When CoFeVSi (space group F-43m) is calculated with r²SCAN, the interband imaginary permittivity ε″ at 0.5 eV is 1.0, the interband imaginary permittivity ε″ at 0.75 eV is 34, the interband imaginary permittivity ε″ at 1 eV is 25, the interband imaginary permittivity ε″ at 1.25 eV is 16, the interband imaginary permittivity ε″ at 1.5 eV is 15 and the interband imaginary permittivity ε″ at 2 eV is 31.
We ran r²SCAN on BiAg4Sb (space group F-43m) and found that its interband imaginary permittivity ε″ at 0.5 eV is 51, its interband imaginary permittivity ε″ at 0.75 eV is 62, its interband imaginary permittivity ε″ at 1 eV is 36, its interband imaginary permittivity ε″ at 1.25 eV is 27, its interband imaginary permittivity ε″ at 1.5 eV is 29 and its interband imaginary permittivity ε″ at 2 eV is 22.
We ran r²SCAN on Mg13Ca (space group Fm-3c) and found that its interband imaginary permittivity ε″ at 3 eV is 3.6 and its interband imaginary permittivity ε″ at 5 eV is 0.63.
When Ti5Pd5Pt2 (space group C2/m) is calculated with r²SCAN, the interband imaginary permittivity ε″ at 0.5 eV is 85, the interband imaginary permittivity ε″ at 0.75 eV is 51, the interband imaginary permittivity ε″ at 1 eV is 37, the interband imaginary permittivity ε″ at 1.25 eV is 32, the interband imaginary permittivity ε″ at 1.5 eV is 29 and the interband imaginary permittivity ε″ at 2 eV is 23.
We ran r²SCAN on GaAgTi4C2 (space group P6_3/mmc) and found that its interband imaginary permittivity ε″ at 3 eV is 11 and its interband imaginary permittivity ε″ at 5 eV is 11.
When Zn4Ca5 (space group C2/m) is calculated with r²SCAN, the interband imaginary permittivity ε″ at 0.5 eV is 87, the interband imaginary permittivity ε″ at 0.75 eV is 44, the interband imaginary permittivity ε″ at 1 eV is 32, the interband imaginary permittivity ε″ at 1.25 eV is 24, the interband imaginary permittivity ε″ at 1.5 eV is 14 and the interband imaginary permittivity ε″ at 2 eV is 5.6.
When Ti8C5 (space group R-3m) is calculated with r²SCAN, the interband imaginary permittivity ε″ at 0.5 eV is 67, the interband imaginary permittivity ε″ at 0.75 eV is 31, the interband imaginary permittivity ε″ at 1 eV is 26, the interband imaginary permittivity ε″ at 1.25 eV is 19, the interband imaginary permittivity ε″ at 1.5 eV is 20 and the interband imaginary permittivity ε″ at 2 eV is 13.
We ran r²SCAN on Zr6Ge2B (space group P-62m) and found that its interband imaginary permittivity ε″ at 3 eV is 13 and its interband imaginary permittivity ε″ at 5 eV is 10.
When Zn4Cu4Sr3 (space group Immm) is calculated with r²SCAN, the interband imaginary permittivity ε″ at 0.5 eV is 85, the interband imaginary permittivity ε″ at 0.75 eV is 38, the interband imaginary permittivity ε″ at 1 eV is 31, the interband imaginary permittivity ε″ at 1.25 eV is 27, the interband imaginary permittivity ε″ at 1.5 eV is 19 and the interband imaginary permittivity ε″ at 2 eV is 9.8.
We ran r²SCAN on Al3RuBa (space group Pm-3m) and found that its interband imaginary permittivity ε″ at 0.5 eV is 6.7, its interband imaginary permittivity ε″ at 0.75 eV is 6.1, its interband imaginary permittivity ε″ at 1 eV is 6.1, its interband imaginary permittivity ε″ at 1.25 eV is 6.4, its interband imaginary permittivity ε″ at 1.5 eV is 6.5 and its interband imaginary permittivity ε″ at 2 eV is 9.4.
When Ir2Rh3Y2B4 (space group Fmmm) is calculated with r²SCAN, the interband imaginary permittivity ε″ at 0.5 eV is 26, the interband imaginary permittivity ε″ at 0.75 eV is 31, the interband imaginary permittivity ε″ at 1 eV is 27, the interband imaginary permittivity ε″ at 1.25 eV is 24, the interband imaginary permittivity ε″ at 1.5 eV is 23 and the interband imaginary permittivity ε″ at 2 eV is 20.
We ran r²SCAN on Ga2Zn2Hf (space group Cmcm) and found that its interband imaginary permittivity ε″ at 3 eV is 23 and its interband imaginary permittivity ε″ at 5 eV is 9.6.
We ran r²SCAN on Sc6SbAs5 (space group C2/m) and found that its interband imaginary permittivity ε″ at 3 eV is 13 and its interband imaginary permittivity ε″ at 5 eV is 7.6.
We ran r²SCAN on Au2Ag (space group Cmcm) and found that its interband imaginary permittivity ε″ at 3 eV is 6.1 and its interband imaginary permittivity ε″ at 5 eV is 4.4.
We ran r²SCAN on BaCaPdAg (space group R3m) and found that its interband imaginary permittivity ε″ at 0.5 eV is 30, its interband imaginary permittivity ε″ at 0.75 eV is 24, its interband imaginary permittivity ε″ at 1 eV is 25, its interband imaginary permittivity ε″ at 1.25 eV is 25, its interband imaginary permittivity ε″ at 1.5 eV is 18 and its interband imaginary permittivity ε″ at 2 eV is 8.8.
When Sc3NiAl3Sn2 (space group P-62m) is calculated with r²SCAN, the interband imaginary permittivity ε″ at 0.5 eV is 19, the interband imaginary permittivity ε″ at 0.75 eV is 12, the interband imaginary permittivity ε″ at 1 eV is 16, the interband imaginary permittivity ε″ at 1.25 eV is 25, the interband imaginary permittivity ε″ at 1.5 eV is 26 and the interband imaginary permittivity ε″ at 2 eV is 17.